Computed values

β-Si3N4 [P63/m], Tc on Si's site, charge -2, spin 1/2, about C1 symmetry, nucleus: N with 2 Si at 1.64 Å and 1 Tc at 2.05 Å, 2.05 Å from the atom with the most spin by PBEsol on HSE06 geometries => isotropic hyperfine parameter A_iso of ¹⁴N 0.06 MHz, dipolar hyperfine coupling T of ¹⁴N (A∥ = A_iso + 2T) 2.57 MHz, net spin within the atom's Voronoi cell 0.059 electrons